{"compound": "a-In-Zn-Al-O (cation ratio In:Zn:Al = 72:17:11)", "method": "r2SCAN with HSE06's shift", "remark": "a learned potential made the glass", "refractive index at 633 nm": 2.081}
{"compound": "a-Sn-Zn-Ga-O (cation ratio Sn:Zn:Ga = 52:39:9)", "method": "r2SCAN with HSE06's shift", "remark": "a learned potential made the glass", "refractive index at 633 nm": 2.056}